Simulation summary

[HSE06 hybrid DFT] 4H-SiC in P63mc, C on Si's site next to Mg on Si's site, 4H polytype, charge 0, spin 1, on the hexagonal site of Si and the quasi-cubic site of Si, about C1 symmetry, nucleus: C with 3 Si at 1.85 to 1.86 Å, with the most spin (remark: the ground state is unsure): principal ¹³C hyperfine value (smallest in size) = 14.6 MHz, principal ¹³C hyperfine value (middle in size) = 19.7 MHz, principal ¹³C hyperfine value (largest in size) = 107 MHz, core-polarization part of the isotropic ¹³C hyperfine coupling = -37.6 MHz